gaseous GaMe2(tBu), name: (tert-butyl)dimethylgallium; ωB97M-V without VV10//ωB97X-D3(BJ); net dipole moment 0.13 D
4H-SiC, interstitial rhodium, net magnetization 2 μB (q = +1), 1 μB (q = 0), metastable geometry for q = 0; DD-r²SCAN (remark: the spin is unsure; such values missed their lab check); reorganisation energy λ for q = +1, starting at the q = 0 equilibrium geometry 0.85 eV; reorganisation energy λ for q = 0, starting at the q = +1 equilibrium geometry 1.30 eV
SiO<sub>2</sub>(101) (α-cristobalite, 4.9 single silanols/nm²), gain peak (mostly the rock of CH3 bonded to N; the lower in wavenumber of 2 such) in the infrared difference spectrum (after less before, reacting groups only, field normal to the surface, 20 cm-1 line width) of the step O-H* + SiMe2(NMe2)2 → O-SiMe(NMe2)2* + CH4, 1.6 nm² per periodic cell; r²SCAN+rVV10 (remark: such values missed their lab check in r2SCAN+rVV10; the product may have lower forms); harmonic normal-mode frequency 1173 cm^-1
TaAs in I4<sub>1</sub>md, free-standing wire, 0.44 nm across and running along [100],, 3-atom TaAs<sub>2</sub> repeat unit; RPBE on rescaled r²SCAN geometries (remark: the relaxation wasn't fully converged); largest local magnetic moment on any atom 0.70 Bohr magnetons; lowest site magnetic moment (largest moment taken as positive) -0.06 Bohr magnetons; net total of the atom-resolved magnetic moments (3-atom cell) 0.58 Bohr magnetons
a Si dangling bond (backed by three C) with P in place of the Si near the interface of SiO2 on the polar faces of 4H-SiC, 0.8 Å into the 4H-SiC from interface 1, the Si face, (0001), of 4H-SiC against SiO2; TASK (remark: one site in one model; shallow levels aren't counted); equilibrium defect charge at E<sub>F</sub> − E<sub>V</sub> = 0, referenced to the 4H-SiC valence band 1 e; thermodynamically stable charge state with the Fermi level at the 4H-SiC CBM 0.00 e
bare RuAl(110), Al atom (in C4H10AlO; bonded to O and C, and to 2 Ru of the surface) of reacted AlMe2(OiPr) (split into C4H10AlO (on Al and Ru) and CH3 (on Ru)), coverage 1.00 per nm²; RPBE ΔSCF on r²SCAN+rVV10 geometries (remark: its lab check passed, but had no case like this; other products may be lower); aluminum 2p3/2 core-electron binding energy shift (ΔCEBE) from the same level in the substrate 0.76 eV
single N-for-S substitution in a freestanding 2H-WS<sub>2</sub> monolayer strained in plane to ε<sub>xx</sub> = ε<sub>yy</sub> = −2%; dielectric-dependent range-separated hybrid r²SCAN (remark: a charge is only barely stable; such values missed their lab check); transition level ε(+/0) measured from the VBM 0.02 eV; transition level ε(+/0) measured down from the CBM 3.10 eV; ε(+1/0) vs. vacuum -6.34 eV
rutile-type TiO<sub>2</sub> with 1 Mg and 2 Ta substituted on the Ti sublattice per 16-formula-unit cell, most stable ordering identified (Cm), optimized at zero stress, undistorted rutile axes labeled so that a ≤ b; DFT-PBEsol (remark: the same calculation in r2SCAN+rVV10 missed its lab check; the rutile cell can't hold a distortion that may lower it; functionals disagree on how polar it is; the cell is polar, so this may be a frozen ferroelectric's response; undoped rutile TiO2 comes out much too soft); ω<sub>soft</sub> (E ∥ a) 58 cm^-1; b-axis soft-mode frequency 58 cm^-1; soft-mode frequency along the c axis 109 cm^-1; fractional soft-mode contribution to ε<sub>ion</sub> along a 0.11; soft-mode fraction of the ionic dielectric tensor component ε<sub>ion</sub>,bb 0.11; c-axis soft-mode contribution normalized to the c-axis ionic dielectric constant 0.43